Simulation summary

Pt5InGe in No. 123, neutral missing indium atom (v_In), 28-atom host supercell
functional: r²SCAN
average DOS within approximately ±0.4 eV of the Fermi level: 0.628 states/eV per atom

B2 ruthenium monosilicide, substitutional hafnium impurity at the ruthenium site (Hf_Ru), 1 of 16 replaced
functional: GGA-PBEsol
average DOS within approximately ±0.4 eV of the Fermi level: 0.345 states/eV per atom

Hf3Zr3NiSb2 in No. 157, neutral missing antimony atom (v_Sb), 27-atom host supercell
functional: r²SCAN
average DOS within approximately ±0.4 eV of the Fermi level: 0.828 states/eV per atom

Pd2CoCuIn8 in No. 139
functional: r²SCAN
average DOS within approximately ±0.4 eV of the Fermi level: 0.434 states/eV per atom

TiNbC in No. 166, neutral missing titanium atom (v_Ti), 24-atom host supercell
functional: r²SCAN
average DOS within approximately ±0.4 eV of the Fermi level: 0.588 states/eV per atom

La3Al2 in P4/mbm
functional: GGA-PBEsol
average DOS within approximately ±0.4 eV of the Fermi level: 1.315 states/eV per atom

La3ZrO in No. 221, neutral missing zirconium atom (v_Zr), 40-atom host supercell
functional: r²SCAN
average DOS within approximately ±0.4 eV of the Fermi level: 0.964 states/eV per atom

Sr2MgIr4Sb3 in C222, Pd substituting for Ir (site 1 of 3), 1 in 12
functional: DFT-LDA
average DOS within approximately ±0.4 eV of the Fermi level: 0.561 states/eV per atom